Calculated properties

Mg2AgZn3 (Fmmm) by r2SCAN -> interband ε2 (0.5 eV) 120, interband ε2 (0.75 eV) 71, interband ε2 (1 eV) 38, interband ε2 (1.25 eV) 21, interband ε2 (1.5 eV) 16, interband ε2 (2 eV) 28
SrAu (Cmcm) by r2SCAN -> interband ε2 (0.5 eV) 14, interband ε2 (0.75 eV) 30, interband ε2 (1 eV) 30, interband ε2 (1.25 eV) 16, interband ε2 (1.5 eV) 12, interband ε2 (2 eV) 5.6